Calculated properties

Task: estimate the DFT-r2SCAN result for Re8OsPt (space group Pm).
Answer: B0 388 GPa

Task: estimate the r2SCAN+U+rVV10 result for K5MnZrNbO5F6 (space group P4).
Answer: B0 86 GPa

Q: What does r2SCAN+U give for Fe2O3 (iron sesquioxide) (space group I4_1/amd)?
A: The B0 is 157 GPa.
As measured, Fe2O3 (R-3c) has a bulk modulus of 206.6 GPa (adiabatic).

Task: estimate the DFT-r2SCAN result for LaNiP (space group P6_3/mmc).
Answer: B0 114 GPa